[r2SCAN+rVV10] Ru(0001) (clean surface), bis(cyclopentadienyl)ruthenium adsorbed on a full inhibitor layer of acetic acid (bound by AcOH → C2H3O2* + ½ H2; 7.6 per nm²), A = 1.57 nm² per cell: smallest separation between an C atom of the molecule and an H atom of an inhibitor = 2.82 Å, height of the precursor Ru atom above the topmost heavy atom of the undisturbed layer = 4.8 Å, sum of the Bader net atomic charges over the adsorbed molecule = 0.01 e